Within DFT-HSE06, the complex formed by an iron dopant on a gallium site and a native nitrogen interstitial (Fe_Ga–N_i) in alpha-gallium mononitride (charge -1, spin 3/2, about Cs symmetry, nucleus: Ga with 4 N at 1.89 to 1.96 Å, 3.19 Å from the atom with the most spin, mean of 2 alike) (remark: the isotropic part lacks core polarization) is found to have an isotropic ⁶⁹Ga hyperfine coupling a of 8.28 MHz and an axial ⁶⁹Ga hyperfine coupling b (A∥ = a + 2b) of -0.50 MHz.

The complex formed by a germanium dopant on a gallium site and a zinc dopant on a gallium site (Ge_Ga–Zn_Ga) in beta-gallia [C2/m] (charge +1, spin 1/2, on the Ga site with 4 O at a mean 1.84 Å and the Ga site with 4 O at a mean 1.84 Å, about C1 symmetry, nucleus: Ga with 4 O at 1.83 to 1.87 Å, 3.27 Å from the atom with the most spin) was studied in PBEsol on HSE06 geometries (remark: the isotropic part lacks core polarization), where its isotropic ⁶⁹Ga hyperfine coupling a equals -28.8 MHz and its axial ⁶⁹Ga hyperfine coupling b (A∥ = a + 2b) equals 0.81 MHz.

An oxygen vacancy defect (Vac_O) in indium gallium zinc oxide [P2/m] (Ga and Zn ordered in rows, charge +1, spin 1/2, on the O site with 3 In and 1 Zn at a mean 2.12 Å, about Cs symmetry, nucleus: Ga with 5 O at 1.86 to 2.13 Å, 3.59 Å from the atom with the most spin, mean of 2 alike) was studied in r2SCAN on HSE06 geometries (remark: this charge is never the stable one; the isotropic part lacks core polarization; in a test radical the isotropic part was over 25% off the all-electron value), where its isotropic ⁶⁹Ga hyperfine coupling a equals 58.3 MHz and its axial ⁶⁹Ga hyperfine coupling b (A∥ = a + 2b) equals 1.33 MHz.

A tantalum interstitial defect (Ta_i) in zinc-blende gallium monoarsenide [F-43m] (charge +1, spin 1, about C3v symmetry, nucleus: Ga with 4 As at 2.44 to 2.45 Å, 4.7 Å from the atom with the most spin, mean of 6 alike) was studied in DD-PBE0 on HSE06 geometries (remark: the isotropic part lacks core polarization), where its isotropic ⁶⁹Ga hyperfine coupling a equals 22.9 MHz and its axial ⁶⁹Ga hyperfine coupling b (A∥ = a + 2b) equals 1.00 MHz.

Within r2SCAN on HSE06 geometries, Ca on Al's site next to Ga on Al's site in α-Al2O3 [R-3c] (charge 0, spin 1/2, about C1 symmetry, nucleus: Ga with 5 O at 1.84 to 2.10 Å, part of the defect, 2.3 Å from the atom with the most spin) (remark: the isotropic part lacks core polarization; in a test radical the isotropic part was over 25% off the all-electron value) is found to have an isotropic ⁶⁹Ga hyperfine coupling a of -59.4 MHz and an axial ⁶⁹Ga hyperfine coupling b (A∥ = a + 2b) of -1.50 MHz.